PBEsol ΔSCF on r2SCAN+rVV10 geometries gives a surface O atom (bonded to 3 Hf, and to Al of the adsorbate; 3.1 Å below the adsorbate-free surface's top heavy atom) beside intact adsorbed AlEt3 on HfO2 (amorphous, 6.7 surface F per nm²) (coverage 0.84 per nm²) (remark: its lab check passed, but had no case like this; one small patch, and a learned potential made the glass; the surface is metastable, as it has a lower form) an E_B(O 1s) (adsorbate-free surface E_vac = 0, calibrated to one experimental line) of 536.56 eV and an oxygen 1s core-electron binding energy shift (ΔCEBE) from the same level in the substrate of 0.78 eV.